Calculated properties

Compound, Space group, Theory, Bulk modulus [GPa]
Ga-1212 (Sr2PrCu2GaO7), -, r2SCAN, 126
C5H4MgN2O5, "P2_1, monoclinic", r2SCAN+rVV10, 39
Ba2ZnSbP, "P2_1/m, monoclinic", r2SCAN+rVV10, 34
SrMg2GaSi, "I4mm, tetragonal", r2SCAN, 51
C10H28ClN5O11S, "C2, monoclinic", r2SCAN+rVV10, 21
Y2V2Si2C, "C2/m, monoclinic", r2SCAN, 121
HfPtGa2, "Cmcm, orthorhombic", r2SCAN, 161
Pd6PtAg2, "C2/m, monoclinic", r2SCAN, 166
Sc3Ge7, "Cmmm, orthorhombic", r2SCAN, 86
kingstonite (Rh3S4), C2/m, r2SCAN, 159
Rb2MnS2, "Ibam, orthorhombic", r2SCAN+rVV10, 28
SrCeN2, "R-3m, rhombohedral", r2SCAN, 124
FeTa2S6, Cm, r2SCAN+rVV10, 52
Ca3GaO, Pm-3m, r2SCAN, 56
C9H9Br3, "P-1, triclinic", r2SCAN+rVV10, 13
Y3Rh2In4, P-6, r2SCAN, 89
Sc2C, "Fd-3m, cubic", r2SCAN, 89
Y3Zr2Sb3, "P6_3/mcm, hexagonal", r2SCAN+rVV10, 89
ZrFe2SiP, "I4mm, tetragonal", r2SCAN, 143
Ca2NbN3, "C2/c, monoclinic", r2SCAN, 124
Zr2SbAs, "P6_3/mmc, hexagonal", r2SCAN, 113
Li2ZrN2, P-3m1, r2SCAN, 143
LiEu2(CN2)I3, "Fd-3m, cubic", r2SCAN, 38
LaAu3Zn2, "Cmcm, orthorhombic", r2SCAN, 85
CaNiGeSi, "Cmcm, orthorhombic", r2SCAN, 94
MnGe2Te4, R-3m, r2SCAN+rVV10, 35
Sc4NS2, "Cmmm, orthorhombic", r2SCAN, 97
Ba2Au3Si, "Pmm2, orthorhombic", r2SCAN, 54
Ag2SnSiS4, "Pmn2_1, orthorhombic", r2SCAN, 45
ZrCoGe, "Pnma, orthorhombic", r2SCAN, 149
CeNi4Si, "Cmmm, orthorhombic", r2SCAN, 169
Sc6Ga2N, "Fm-3m, cubic", r2SCAN, 86